Crystal & Symmetry & System & Functional & Remark & Result \\
\hline
fcc Ag & - & vacancy-mediated Ni diffusion on the Ag sublattice, path: the lowest for long-range travel & DFT (PBEsol) & - & migration barrier E_m 1.02 eV \\
TaSi2 & P6422 & (10-12) surface, outer planes as cut: TaSi/Si/Si/Si at depths of 0.0/0.4/0.8/0.9 Å & RPBE//rev-vdW-DF2 & not checked against measurements & surface energy (at mid-range chemical potentials) 2.33 J/m2 \\